Relaxed structures from a DFT study of Au at the Σ13 (510)[001] symmetric tilt grain boundary in bcc Mo

They can include metastable forms and reference structures, such as a clean host or a free molecule. Learned potentials proposed many of the starting structures, and made any amorphous part.

A periodic cell (AuMo125), relaxed in r2SCAN with the first 18 atoms held:
126
Lattice="4.7262 8.0329 0 -4.7262 8.0329 0 0 0 26.3832" pbc="T T T"
Mo -3.151 6.823 0
Mo 0 6.823 0
Mo 3.151 6.823 0
Mo -3.151 9.971 0
Mo 0 9.97 0
Mo 3.151 9.97 0
Mo 0 3.778 1.269
Mo -1.575 11.81 1.269
Mo 1.575 11.81 1.269
Mo 0 0.577 1.606
Mo -1.575 8.61 1.606
Mo 1.575 8.61 1.606
Mo 0 0.577 24.777
Mo -1.575 8.61 24.777
Mo 1.575 8.61 24.777
Mo 0 3.778 25.114
Mo -1.575 11.81 25.114
Mo 1.575 11.81 25.114
Mo -1.576 5.631 2.186
Mo 1.575 5.631 2.187
Mo -0.001 13.664 2.188
Mo -3.151 10.493 2.971
Mo -0.001 10.493 2.974
Mo 3.15 10.494 2.974
Mo -3.151 7.41 3.449
Mo 0 7.411 3.449
Mo 3.149 7.411 3.448
Mo -0.002 4.351 4.165
Mo -1.577 12.384 4.165
Mo 1.574 12.382 4.164
Mo -0.003 1.226 4.731
Mo -1.576 9.258 4.731
Mo 1.574 9.26 4.735
Mo -1.577 6.184 5.321
Mo 1.573 6.186 5.322
Mo -0.003 14.217 5.321
Mo -1.579 3.092 5.983
Mo 1.572 3.091 5.976
Mo -0.003 11.124 5.982
Mo -3.154 8.037 6.585
Mo -0.003 8.036 6.584
Mo 3.147 8.037 6.583
Mo -0.003 4.955 7.195
Mo -1.58 12.988 7.195
Mo 1.572 12.987 7.192
Mo -0.007 1.861 7.835
Mo -1.577 9.894 7.835
Mo 1.571 9.892 7.853
Mo -1.577 6.814 8.434
Mo 1.571 6.816 8.445
Mo -0.007 14.847 8.435
Mo -1.586 3.702 9.011
Mo 1.57 3.692 9.003
Mo 0.001 11.734 9.009
Mo -3.156 8.649 9.689
Mo -0.001 8.666 9.716
Mo 3.142 8.666 9.717
Mo -3.157 5.579 10.21
Mo -0.003 5.575 10.213
Mo 3.14 5.575 10.213
Mo -0.019 2.406 10.927
Mo -1.574 10.441 10.927
Mo 1.567 10.444 10.991
Mo -1.566 7.478 11.559
Mo 1.574 7.474 11.594
Mo -0.012 15.51 11.56
Mo -1.588 4.261 11.928
Mo 1.561 4.277 11.921
Mo -0.012 12.292 11.925
Mo -0.007 6.107 13.192
Mo 3.162 6.105 13.192
Mo -3.15 6.152 13.193
Mo -0.05 9.259 13.189
Mo 3.2 9.257 13.194
Au -3.147 9.52 13.191
Mo -1.562 4.259 14.458
Mo 1.588 4.277 14.464
Mo 0.013 12.292 14.458
Mo -1.559 7.477 14.825
Mo 1.582 7.475 14.789
Mo -0.005 15.511 14.825
Mo 1.584 10.444 15.393
Mo 0 2.407 15.456
Mo -1.556 10.439 15.456
Mo -3.143 5.577 16.174
Mo 0.011 5.574 16.171
Mo 3.154 5.574 16.171
Mo -3.145 8.647 16.693
Mo 0.01 8.665 16.667
Mo 3.153 8.665 16.667
Mo -1.574 3.702 17.374
Mo 1.582 3.691 17.381
Mo 0.012 11.733 17.375
Mo -1.568 6.815 17.95
Mo 1.581 6.817 17.939
Mo 0.003 14.847 17.95
Mo 0.002 1.861 18.548
Mo -1.568 9.894 18.549
Mo 1.581 9.892 18.531
Mo 0.006 4.955 19.188
Mo -1.572 12.988 19.188
Mo 1.58 12.987 19.19
Mo -3.146 8.037 19.798
Mo 0.006 8.036 19.8
Mo 3.155 8.036 19.8
Mo -1.571 3.091 20.401
Mo 1.58 3.091 20.408
Mo 0.006 11.124 20.402
Mo -1.57 6.183 21.063
Mo 1.58 6.185 21.062
Mo 0.004 14.216 21.063
Mo 1.579 9.258 21.648
Mo 0.003 1.224 21.652
Mo -1.571 9.257 21.652
Mo 0.004 4.351 22.218
Mo -1.571 12.383 22.218
Mo 1.579 12.382 22.219
Mo -3.148 7.411 22.934
Mo 0.003 7.412 22.935
Mo 3.153 7.411 22.936
Mo -3.147 10.493 23.413
Mo 0.003 10.494 23.41
Mo 3.154 10.495 23.41
Mo -1.574 5.632 24.198
Mo 1.577 5.631 24.197
Mo 0.002 13.664 24.197

A periodic cell (AuMo125), relaxed in r2SCAN with the first 18 atoms held:
126
Lattice="4.7262 8.0329 0 -4.7262 8.0329 0 0 0 26.3832" pbc="T T T"
Mo -3.151 6.823 0
Mo 0 6.823 0
Mo 3.151 6.823 0
Mo -3.151 9.971 0
Mo 0 9.97 0
Mo 3.151 9.97 0
Mo 0 3.778 1.269
Mo -1.575 11.81 1.269
Mo 1.575 11.81 1.269
Mo 0 0.577 1.606
Mo -1.575 8.61 1.606
Mo 1.575 8.61 1.606
Mo 0 0.577 24.777
Mo -1.575 8.61 24.777
Mo 1.575 8.61 24.777
Mo 0 3.778 25.114
Mo -1.575 11.81 25.114
Mo 1.575 11.81 25.114
Mo -1.575 5.627 2.196
Mo 1.576 5.629 2.19
Mo 0 13.661 2.194
Mo -3.151 10.492 2.981
Mo 0 10.49 2.974
Mo 3.15 10.49 2.974
Mo -3.151 7.405 3.448
Mo 0 7.406 3.454
Mo 3.152 7.406 3.454
Mo 0 4.342 4.17
Mo -1.577 12.376 4.17
Mo 1.575 12.376 4.17
Mo 0.001 1.22 4.735
Mo -1.577 9.253 4.734
Mo 1.575 9.255 4.739
Mo -1.575 6.176 5.329
Mo 1.575 6.177 5.324
Mo -0.001 14.209 5.327
Mo -1.577 3.079 5.987
Mo 1.574 3.088 6.008
Mo -0.002 11.113 5.987
Mo -3.152 8.029 6.585
Mo -0.002 8.024 6.592
Mo 3.149 8.024 6.592
Mo 0.001 4.939 7.204
Mo -1.58 12.973 7.204
Mo 1.574 12.97 7.204
Mo 0 1.841 7.846
Mo -1.579 9.875 7.845
Mo 1.573 9.884 7.857
Mo -1.585 6.804 8.435
Mo 1.574 6.801 8.443
Mo 0.006 14.837 8.435
Mo -1.574 3.68 9.027
Mo -0.007 11.713 9.025
Mo 1.573 3.68 9.069
Mo -3.154 8.644 9.731
Mo 0.007 8.643 9.72
Mo 3.138 8.645 9.72
Mo -3.155 5.547 10.228
Mo -0.035 5.603 10.205
Mo 3.177 5.606 10.203
Mo -0.042 2.321 10.948
Mo -1.542 10.352 10.944
Mo 1.57 10.424 10.994
Mo -1.588 7.433 11.58
Mo 1.576 7.44 11.566
Mo 0.013 15.466 11.58
Mo -1.559 4.217 11.936
Au 1.575 4.205 11.91
Mo -0.035 12.252 11.933
Mo -3.151 9.207 13.126
Mo -3.15 6.074 13.191
Mo -0.012 6.138 13.198
Mo 3.165 6.139 13.199
Mo 0.011 9.263 13.212
Mo 3.14 9.262 13.208
Mo -1.576 4.269 14.468
Mo 1.581 4.264 14.49
Mo 0.018 12.301 14.465
Mo -1.586 7.473 14.791
Mo 1.579 7.462 14.787
Mo 0.019 15.504 14.791
Mo 0.009 2.419 15.391
Mo 1.581 10.443 15.383
Mo -1.574 10.455 15.392
Mo -3.146 5.586 16.176
Mo 0.019 5.567 16.163
Mo 3.141 5.568 16.162
Mo 0.005 8.658 16.644
Mo 3.153 8.658 16.645
Mo -3.147 8.666 16.658
Mo -1.573 3.691 17.367
Mo 1.578 3.689 17.383
Mo 0.004 11.724 17.366
Mo -1.572 6.818 17.936
Mo 1.579 6.816 17.934
Mo 0.003 14.85 17.936
Mo 0.002 1.855 18.527
Mo -1.572 9.889 18.527
Mo 1.578 9.889 18.526
Mo 0.001 4.954 19.183
Mo -1.571 12.988 19.182
Mo 1.578 12.987 19.185
Mo -3.148 8.035 19.787
Mo 0.003 8.038 19.789
Mo 3.154 8.038 19.79
Mo -1.573 3.09 20.396
Mo 1.578 3.086 20.402
Mo 0.004 11.123 20.396
Mo -1.572 6.186 21.055
Mo 1.579 6.185 21.054
Mo 0.004 14.218 21.055
Mo 0.001 1.226 21.645
Mo -1.572 9.259 21.645
Mo 1.578 9.258 21.644
Mo 0.002 4.35 22.214
Mo -1.573 12.383 22.213
Mo 1.577 12.382 22.212
Mo -3.149 7.412 22.928
Mo 0.001 7.412 22.93
Mo 3.152 7.412 22.93
Mo -3.149 10.494 23.409
Mo 0.002 10.495 23.408
Mo 3.153 10.494 23.407
Mo -1.575 5.631 24.192
Mo 1.576 5.631 24.191
Mo 0.001 13.664 24.191

A periodic cell (AuMo125), relaxed in r2SCAN with the first 18 atoms held:
126
Lattice="4.7262 8.0329 0 -4.7262 8.0329 0 0 0 26.3832" pbc="T T T"
Mo -3.151 6.823 0
Mo 0 6.823 0
Mo 3.151 6.823 0
Mo -3.151 9.971 0
Mo 0 9.97 0
Mo 3.151 9.97 0
Mo 0 3.778 1.269
Mo -1.575 11.81 1.269
Mo 1.575 11.81 1.269
Mo 0 0.577 1.606
Mo -1.575 8.61 1.606
Mo 1.575 8.61 1.606
Mo 0 0.577 24.777
Mo -1.575 8.61 24.777
Mo 1.575 8.61 24.777
Mo 0 3.778 25.114
Mo -1.575 11.81 25.114
Mo 1.575 11.81 25.114
Mo -1.577 5.63 2.191
Mo 1.574 5.63 2.192
Mo -0.001 13.662 2.191
Mo -3.153 10.494 2.976
Mo -0.002 10.493 2.976
Mo 3.149 10.495 2.976
Mo -3.152 7.409 3.449
Mo 3.15 7.41 3.449
Mo -0.001 7.409 3.454
Mo -0.002 4.347 4.169
Mo -1.577 12.38 4.171
Mo 1.573 12.381 4.171
Mo -0.002 1.228 4.742
Mo -1.577 9.257 4.734
Mo 1.573 9.258 4.735
Mo -1.577 6.179 5.33
Mo 1.572 6.18 5.329
Mo -0.002 14.214 5.322
Mo -1.58 3.086 5.989
Mo 1.574 3.087 5.989
Mo -0.003 11.118 5.996
Mo -3.155 8.027 6.573
Mo -0.004 8.037 6.589
Mo 3.147 8.026 6.573
Mo -0.004 4.95 7.2
Mo -1.579 12.979 7.201
Mo 1.571 12.98 7.2
Mo -0.005 1.858 7.85
Mo -1.58 9.887 7.851
Mo 1.569 9.888 7.851
Mo -1.573 6.81 8.436
Mo 1.564 6.809 8.435
Mo -0.005 14.839 8.431
Mo -1.58 3.685 9.031
Mo 1.57 3.686 9.031
Mo -0.005 11.72 9.033
Mo -3.132 8.624 9.65
Mo 3.123 8.622 9.648
Mo -0.005 8.676 9.736
Mo -3.162 5.584 10.221
Mo -0.006 5.617 10.199
Mo 3.147 5.583 10.221
Mo -1.627 10.442 10.998
Mo 1.608 10.442 10.998
Au -0.01 2.198 11.215
Mo -1.581 7.495 11.582
Mo 1.578 7.495 11.583
Mo -0.001 15.521 11.57
Mo -1.58 4.328 11.902
Mo 1.55 4.326 11.905
Mo -0.013 12.289 11.915
Mo -3.163 6.129 13.192
Mo 0.002 6.131 13.183
Mo 3.168 6.129 13.191
Mo 0.002 9.27 13.199
Mo -3.128 9.278 13.399
Mo 3.132 9.277 13.404
Mo -1.571 4.296 14.433
Mo 1.603 4.296 14.433
Mo 0.015 12.313 14.446
Mo -1.564 7.473 14.807
Mo 1.579 7.472 14.808
Mo 0.007 15.504 14.827
Mo 0.011 2.436 15.397
Mo -1.566 10.459 15.397
Mo 1.588 10.458 15.398
Mo -3.144 5.588 16.17
Mo 0.009 5.583 16.165
Mo 3.162 5.587 16.17
Mo -3.143 8.67 16.668
Mo 0.007 8.668 16.657
Mo 3.157 8.67 16.669
Mo -1.567 3.699 17.358
Mo 1.581 3.7 17.358
Mo 0.007 11.73 17.366
Mo -1.569 6.818 17.938
Mo 1.58 6.818 17.938
Mo 0.006 14.852 17.942
Mo 0.006 1.862 18.532
Mo -1.569 9.894 18.532
Mo 1.581 9.894 18.532
Mo 0.006 4.957 19.185
Mo -1.569 12.989 19.184
Mo 1.581 12.989 19.184
Mo -3.146 8.04 19.797
Mo 0.005 8.04 19.792
Mo 3.156 8.04 19.797
Mo -1.57 3.093 20.396
Mo 1.581 3.093 20.396
Mo 0.005 11.125 20.399
Mo -1.57 6.188 21.057
Mo 1.58 6.187 21.057
Mo 0.005 14.221 21.058
Mo 0.005 1.228 21.647
Mo -1.571 9.261 21.647
Mo 1.58 9.261 21.647
Mo 0.004 4.351 22.216
Mo -1.572 12.384 22.214
Mo 1.58 12.385 22.214
Mo -3.148 7.412 22.933
Mo 0.003 7.412 22.932
Mo 3.154 7.412 22.933
Mo -3.148 10.495 23.408
Mo 0.003 10.496 23.409
Mo 3.153 10.496 23.408
Mo -1.574 5.631 24.193
Mo 1.577 5.631 24.193
Mo 0.002 13.665 24.194

A periodic cell (AuMo125), relaxed in r2SCAN with the first 18 atoms held:
126
Lattice="4.7262 8.0329 0 -4.7262 8.0329 0 0 0 26.3832" pbc="T T T"
Mo -3.151 6.823 0
Mo 0 6.823 0
Mo 3.151 6.823 0
Mo -3.151 9.971 0
Mo 0 9.97 0
Mo 3.151 9.97 0
Mo 0 3.778 1.269
Mo -1.575 11.81 1.269
Mo 1.575 11.81 1.269
Mo 0 0.577 1.606
Mo -1.575 8.61 1.606
Mo 1.575 8.61 1.606
Mo 0 0.577 24.777
Mo -1.575 8.61 24.777
Mo 1.575 8.61 24.777
Mo 0 3.778 25.114
Mo -1.575 11.81 25.114
Mo 1.575 11.81 25.114
Mo -1.574 5.631 2.195
Mo 1.575 5.631 2.195
Mo 0 13.664 2.193
Mo -3.153 10.496 2.979
Mo -0.001 10.495 2.977
Mo 3.151 10.496 2.978
Mo -3.151 7.411 3.458
Mo 0 7.411 3.454
Mo 3.151 7.412 3.457
Mo -0.001 4.35 4.18
Mo -1.576 12.384 4.171
Mo 1.574 12.383 4.171
Mo -0.001 1.227 4.738
Mo -1.577 9.261 4.742
Mo 1.575 9.261 4.742
Mo -1.576 6.185 5.334
Mo 1.572 6.185 5.333
Mo -0.002 14.22 5.331
Mo -1.576 3.091 5.995
Mo 1.57 3.091 5.995
Mo -0.003 11.125 5.991
Mo -3.151 8.037 6.596
Mo -0.003 8.037 6.596
Mo 3.147 8.038 6.597
Mo -0.003 4.963 7.233
Mo -1.58 12.987 7.203
Mo 1.575 12.987 7.203
Mo -0.004 1.859 7.854
Mo -1.578 9.888 7.858
Mo 1.571 9.888 7.857
Mo -1.573 6.811 8.457
Mo 1.566 6.811 8.457
Mo -0.004 14.844 8.453
Mo -1.58 3.702 9.029
Mo 1.572 3.702 9.029
Mo -0.004 11.735 9.022
Mo -3.163 8.672 9.721
Mo -0.004 8.652 9.729
Mo 3.156 8.674 9.721
Mo -3.156 5.583 10.219
Mo 3.145 5.585 10.218
Mo -0.005 5.58 10.307
Mo -0.007 2.399 10.995
Mo -1.568 10.437 10.969
Mo 1.552 10.439 10.969
Mo -1.625 7.516 11.566
Mo 1.621 7.517 11.562
Mo -0.001 15.496 11.588
Mo -1.632 4.194 11.918
Mo 1.614 4.195 11.912
Mo -0.012 12.288 11.93
Mo -3.151 6.101 13.193
Au 0.001 6.052 13.192
Mo 3.151 6.102 13.192
Mo 0 9.174 13.186
Mo 3.163 9.249 13.191
Mo -3.165 9.25 13.19
Mo -1.612 4.194 14.472
Mo 1.632 4.195 14.467
Mo 0.013 12.286 14.453
Mo -1.619 7.517 14.821
Mo 1.628 7.518 14.819
Mo 0.005 15.495 14.795
Mo 0.008 2.399 15.388
Mo -1.552 10.438 15.412
Mo 1.568 10.436 15.416
Mo 0.007 5.579 16.077
Mo -3.145 5.583 16.166
Mo 3.157 5.583 16.164
Mo -3.155 8.671 16.662
Mo 0.004 8.651 16.654
Mo 3.165 8.671 16.663
Mo -1.571 3.702 17.355
Mo 1.581 3.701 17.355
Mo 0.005 11.735 17.362
Mo -1.565 6.812 17.927
Mo 1.574 6.812 17.927
Mo 0.004 14.845 17.931
Mo 0.005 1.86 18.529
Mo -1.57 9.888 18.525
Mo 1.578 9.889 18.526
Mo 0.004 4.964 19.149
Mo -1.573 12.987 19.18
Mo 1.581 12.987 19.181
Mo -3.144 8.038 19.787
Mo 0.004 8.037 19.787
Mo 3.154 8.037 19.787
Mo -1.57 3.09 20.389
Mo 1.577 3.091 20.389
Mo 0.004 11.125 20.394
Mo -1.571 6.185 21.05
Mo 1.578 6.185 21.05
Mo 0.004 14.22 21.053
Mo 0.003 1.225 21.645
Mo -1.573 9.26 21.641
Mo 1.579 9.259 21.641
Mo 0.003 4.35 22.202
Mo -1.572 12.384 22.212
Mo 1.578 12.383 22.212
Mo -3.148 7.413 22.926
Mo 0.002 7.411 22.93
Mo 3.153 7.413 22.926
Mo -3.15 10.496 23.405
Mo 0.002 10.495 23.406
Mo 3.154 10.496 23.405
Mo -1.573 5.631 24.188
Mo 1.577 5.631 24.187
Mo 0.001 13.665 24.19

A periodic cell (AuMo125), relaxed in r2SCAN with the first 18 atoms held:
126
Lattice="4.7262 8.0329 0 -4.7262 8.0329 0 0 0 26.3832" pbc="T T T"
Mo -3.151 6.823 0
Mo 0 6.823 0
Mo 3.151 6.823 0
Mo -3.151 9.971 0
Mo 0 9.97 0
Mo 3.151 9.97 0
Mo 0 3.778 1.269
Mo -1.575 11.81 1.269
Mo 1.575 11.81 1.269
Mo 0 0.577 1.606
Mo -1.575 8.61 1.606
Mo 1.575 8.61 1.606
Mo 0 0.577 24.777
Mo -1.575 8.61 24.777
Mo 1.575 8.61 24.777
Mo 0 3.778 25.114
Mo -1.575 11.81 25.114
Mo 1.575 11.81 25.114
Mo -1.577 5.631 2.187
Mo 1.575 5.629 2.193
Mo 0 13.664 2.188
Mo -3.151 10.493 2.972
Mo -0.001 10.495 2.976
Mo 3.151 10.495 2.976
Mo -0.001 7.408 3.448
Mo 3.149 7.408 3.449
Mo -3.152 7.409 3.451
Mo -0.001 4.347 4.169
Mo -1.578 12.379 4.17
Mo 1.574 12.382 4.169
Mo -0.001 1.223 4.735
Mo -1.576 9.256 4.735
Mo 1.574 9.257 4.73
Mo -1.577 6.179 5.324
Mo 1.573 6.184 5.333
Mo -0.002 14.212 5.324
Mo -1.58 3.084 5.989
Mo 1.573 3.088 5.983
Mo -0.002 11.117 5.989
Mo -3.153 8.031 6.591
Mo -0.003 8.027 6.575
Mo 3.149 8.028 6.575
Mo -0.005 4.949 7.2
Mo -1.576 12.982 7.201
Mo 1.573 12.981 7.206
Mo 0.006 1.859 7.842
Mo -1.588 9.893 7.841
Mo 1.572 9.876 7.836
Mo -1.583 6.808 8.441
Mo 1.572 6.791 8.449
Mo 0.001 14.841 8.44
Mo -1.584 3.684 9.02
Mo 1.571 3.681 9.019
Mo 0 11.717 9.02
Mo -0.026 8.667 9.65
Mo 3.169 8.668 9.649
Mo -3.154 8.645 9.726
Mo -3.157 5.558 10.223
Mo -0.015 5.576 10.218
Mo 3.154 5.576 10.218
Mo -0.009 2.393 10.973
Mo -1.581 10.426 10.974
Mo 1.568 10.391 11.004
Mo -1.548 7.468 11.577
Mo -0.03 15.501 11.577
Au 1.576 7.662 11.687
Mo -1.589 4.223 11.929
Mo 1.565 4.257 11.9
Mo -0.007 12.256 11.928
Mo -3.149 6.112 13.183
Mo -0.046 6.083 13.225
Mo 3.2 6.08 13.223
Mo -3.152 9.275 13.199
Mo -0.021 9.418 13.342
Mo 3.17 9.419 13.341
Mo 1.588 4.263 14.437
Mo -1.578 4.247 14.465
Mo 0.029 12.281 14.465
Mo -1.577 7.451 14.803
Mo 1.581 7.465 14.768
Mo 0.013 15.483 14.803
Mo 0.015 2.417 15.415
Mo -1.572 10.45 15.415
Mo 1.585 10.449 15.44
Mo -3.144 5.578 16.178
Mo 0.01 5.568 16.168
Mo 3.155 5.568 16.168
Mo 0.007 8.649 16.656
Mo 3.155 8.649 16.656
Mo -3.145 8.651 16.657
Mo -1.567 3.685 17.376
Mo 1.581 3.682 17.366
Mo 0.003 11.717 17.376
Mo -1.57 6.805 17.939
Mo 1.58 6.811 17.921
Mo 0.004 14.838 17.938
Mo 0.005 1.847 18.537
Mo -1.572 9.88 18.537
Mo 1.579 9.881 18.543
Mo 0.005 4.947 19.184
Mo -1.572 12.98 19.184
Mo 1.58 12.98 19.189
Mo -3.146 8.029 19.794
Mo 0.004 8.03 19.796
Mo 3.155 8.03 19.796
Mo -1.57 3.083 20.402
Mo 1.58 3.081 20.4
Mo 0.004 11.116 20.401
Mo -1.572 6.18 21.059
Mo 1.579 6.18 21.053
Mo 0.004 14.213 21.059
Mo 0.004 1.22 21.648
Mo -1.572 9.253 21.648
Mo 1.579 9.254 21.65
Mo 0.003 4.346 22.215
Mo -1.572 12.379 22.214
Mo 1.579 12.379 22.216
Mo -3.148 7.409 22.933
Mo 0.003 7.408 22.934
Mo 3.153 7.408 22.934
Mo -3.149 10.492 23.41
Mo 0.001 10.492 23.41
Mo 3.154 10.492 23.41
Mo -1.575 5.63 24.193
Mo 1.577 5.63 24.191
Mo 0.001 13.663 24.192

A periodic cell (AuMo125), relaxed in r2SCAN with the first 18 atoms held:
126
Lattice="4.7262 8.0329 0 -4.7262 8.0329 0 0 0 26.3832" pbc="T T T"
Mo -3.151 6.823 0
Mo 0 6.823 0
Mo 3.151 6.823 0
Mo -3.151 9.971 0
Mo 0 9.97 0
Mo 3.151 9.97 0
Mo 0 3.778 1.269
Mo -1.575 11.81 1.269
Mo 1.575 11.81 1.269
Mo 0 0.577 1.606
Mo -1.575 8.61 1.606
Mo 1.575 8.61 1.606
Mo 0 0.577 24.777
Mo -1.575 8.61 24.777
Mo 1.575 8.61 24.777
Mo 0 3.778 25.114
Mo -1.575 11.81 25.114
Mo 1.575 11.81 25.114
Mo -1.576 5.63 2.193
Mo 1.573 5.63 2.192
Mo -0.001 13.666 2.192
Mo -3.155 10.496 2.978
Mo -0.001 10.497 2.978
Mo 3.152 10.497 2.977
Mo -0.001 7.412 3.447
Mo -3.15 7.412 3.452
Mo 3.15 7.412 3.452
Mo -0.002 4.356 4.191
Mo -1.579 12.381 4.17
Mo 1.575 12.381 4.17
Mo -0.002 1.234 4.737
Mo -1.577 9.261 4.739
Mo 1.573 9.26 4.739
Mo -1.575 6.184 5.323
Mo 1.571 6.184 5.323
Mo -0.003 14.217 5.33
Mo -1.578 3.096 6
Mo 1.57 3.097 6
Mo -0.004 11.126 5.996
Mo -3.165 8.048 6.579
Mo -0.004 8.033 6.582
Mo 3.158 8.047 6.579
Mo -1.576 12.987 7.201
Mo 1.57 12.988 7.2
Mo -0.004 4.961 7.267
Mo -0.005 1.847 7.871
Mo -1.576 9.892 7.852
Mo 1.565 9.892 7.851
Mo -1.63 6.848 8.382
Mo 1.619 6.847 8.384
Mo -0.005 14.833 8.45
Mo -1.594 3.668 9.04
Mo 1.582 3.669 9.04
Mo -0.005 11.718 9.03
Mo -3.159 8.64 9.716
Mo -0.005 8.621 9.725
Mo 3.148 8.64 9.715
Mo -3.138 5.575 10.216
Mo 3.125 5.575 10.216
Au -0.009 5.733 10.267
Mo -0.01 2.331 10.994
Mo -1.574 10.416 10.984
Mo 1.556 10.415 10.985
Mo -0.002 15.475 11.584
Mo -1.619 7.543 11.655
Mo 1.614 7.539 11.653
Mo -1.586 4.164 11.915
Mo 1.561 4.161 11.912
Mo -0.014 12.256 11.924
Mo 0.002 6.053 13.126
Mo -3.148 6.08 13.179
Mo 3.152 6.081 13.18
Mo -3.16 9.248 13.263
Mo 0.002 9.234 13.272
Mo 3.164 9.245 13.262
Mo -1.572 4.236 14.434
Mo 1.599 4.235 14.431
Mo 0.014 12.283 14.451
Mo -1.561 7.421 14.802
Mo 1.575 7.422 14.802
Mo 0.007 15.47 14.802
Mo 0.01 2.392 15.387
Mo -1.562 10.42 15.396
Mo 1.582 10.42 15.396
Mo 0.008 5.561 16.144
Mo -3.141 5.558 16.159
Mo 3.156 5.557 16.159
Mo -3.144 8.64 16.647
Mo 0.006 8.64 16.645
Mo 3.157 8.64 16.647
Mo -1.569 3.675 17.355
Mo 1.581 3.675 17.355
Mo 0.006 11.708 17.362
Mo -1.569 6.795 17.93
Mo 1.579 6.795 17.93
Mo 0.005 14.83 17.93
Mo 0.005 1.839 18.522
Mo -1.57 9.872 18.522
Mo 1.58 9.872 18.523
Mo 0.004 4.937 19.172
Mo -1.571 12.97 19.177
Mo 1.58 12.97 19.177
Mo -3.146 8.022 19.785
Mo 0.005 8.022 19.785
Mo 3.155 8.022 19.785
Mo -1.57 3.076 20.391
Mo 1.58 3.076 20.39
Mo 0.005 11.109 20.392
Mo -1.57 6.173 21.052
Mo 1.579 6.173 21.051
Mo 0.004 14.206 21.051
Mo 0.004 1.216 21.641
Mo -1.572 9.249 21.641
Mo 1.579 9.249 21.641
Mo 0.004 4.34 22.209
Mo -1.573 12.373 22.21
Mo 1.579 12.374 22.21
Mo -3.148 7.406 22.928
Mo 0.002 7.406 22.928
Mo 3.153 7.406 22.927
Mo -3.149 10.489 23.406
Mo 0.003 10.489 23.406
Mo 3.153 10.489 23.406
Mo -1.574 5.628 24.187
Mo 1.577 5.628 24.187
Mo 0.001 13.662 24.187

A slab (AuMo125), relaxed in r2SCAN with the first 18 atoms held:
126
Lattice="4.7262 8.0329 0 -4.7262 8.0329 0 0 0 38.15" pbc="T T F"
Mo -0.001 0.581 16.855
Mo -1.576 8.614 16.855
Mo 1.574 8.614 16.855
Mo -0.001 3.778 17.191
Mo -1.576 11.811 17.191
Mo 1.574 11.811 17.191
Mo -3.152 6.834 18.464
Mo -0.001 6.834 18.464
Mo 3.15 6.834 18.464
Mo -3.152 9.975 18.459
Mo -0.001 9.975 18.459
Mo 3.15 9.975 18.459
Mo -0.001 3.777 19.731
Mo -1.576 11.81 19.731
Mo 1.574 11.81 19.731
Mo -0.001 0.579 20.065
Mo -1.576 8.612 20.065
Mo 1.574 8.612 20.065
Mo -1.577 4.217 6.505
Mo 1.574 4.218 6.506
Mo -0.001 12.25 6.505
Mo -1.575 7.396 7.108
Mo 1.574 7.391 7.108
Mo -0.003 15.428 7.108
Mo -0.001 2.526 7.527
Mo -1.577 10.559 7.527
Mo 1.574 10.559 7.527
Mo -3.152 5.577 8.118
Mo -0.002 5.577 8.119
Mo 3.15 5.576 8.119
Mo -3.152 8.631 8.733
Mo -0.001 8.631 8.734
Mo 3.15 8.631 8.734
Mo -1.577 3.689 9.407
Mo 1.574 3.689 9.407
Mo -0.001 11.722 9.407
Mo -1.577 6.793 10.054
Mo 1.574 6.793 10.054
Mo -0.001 14.826 10.054
Mo -0.001 1.838 10.616
Mo -1.577 9.871 10.616
Mo 1.574 9.871 10.616
Mo -0.001 4.946 11.226
Mo -1.577 12.978 11.226
Mo 1.574 12.979 11.226
Mo -3.152 8.027 11.87
Mo -0.001 8.027 11.87
Mo 3.15 8.027 11.87
Mo -1.577 3.086 12.464
Mo 1.574 3.086 12.464
Mo -0.001 11.119 12.464
Mo -1.576 6.179 13.141
Mo 1.574 6.179 13.14
Mo -0.001 14.212 13.14
Mo -0.001 1.226 13.719
Mo -1.577 9.259 13.719
Mo 1.574 9.259 13.719
Mo -0.001 4.348 14.28
Mo -1.576 12.381 14.28
Mo 1.574 12.381 14.279
Mo -3.152 7.411 15.007
Mo -0.001 7.411 15.007
Mo 3.15 7.411 15.007
Mo -3.152 10.494 15.479
Mo -0.001 10.495 15.478
Mo 3.15 10.495 15.479
Mo -1.577 5.631 16.269
Mo 1.574 5.631 16.269
Mo -0.001 13.665 16.269
Mo -1.576 5.63 20.655
Mo 1.574 5.63 20.654
Mo -0.002 13.664 20.655
Mo -3.152 10.496 21.433
Mo -0.002 10.497 21.438
Mo 3.151 10.497 21.438
Mo -3.152 7.41 21.914
Mo -0.001 7.411 21.908
Mo 3.15 7.411 21.908
Mo -0.001 4.35 22.643
Mo -1.577 12.383 22.644
Mo 1.574 12.38 22.634
Mo -0.001 1.225 23.198
Mo -1.577 9.258 23.198
Mo 1.574 9.258 23.195
Mo -1.578 6.183 23.794
Mo 1.574 6.184 23.793
Mo 0 14.216 23.794
Mo -1.576 3.094 24.464
Mo 1.574 3.097 24.456
Mo -0.002 11.127 24.464
Mo -0.001 8.026 25.033
Mo 3.149 8.026 25.033
Mo -3.152 8.036 25.056
Mo 0.001 4.943 25.688
Mo -1.579 12.976 25.688
Mo 1.574 12.985 25.666
Mo -0.002 1.851 26.296
Mo -1.576 9.884 26.296
Mo 1.574 9.885 26.298
Mo -1.576 6.799 26.908
Mo 1.574 6.801 26.918
Mo -0.002 14.832 26.908
Mo -1.588 3.705 27.533
Mo 1.574 3.692 27.545
Mo 0.009 11.738 27.533
Mo -3.152 8.646 28.135
Mo 0 8.648 28.11
Mo 3.148 8.648 28.11
Mo -3.153 5.541 28.733
Mo 0.007 5.538 28.743
Mo 3.14 5.538 28.743
Mo -0.047 2.475 29.4
Mo -1.532 10.507 29.4
Mo 1.574 10.469 29.45
Mo -1.556 7.422 30.015
Mo 1.574 7.41 30.043
Mo -0.023 15.454 30.016
Mo -1.593 4.398 30.604
Mo 0.014 12.431 30.604
Mo 1.574 4.317 30.664
Mo -0.077 9.284 31.054
Mo 3.224 9.285 31.053
Au -3.153 9.327 31.326
Mo 0.024 6.054 31.624
Mo 3.125 6.054 31.624
Mo -3.152 6.203 31.611
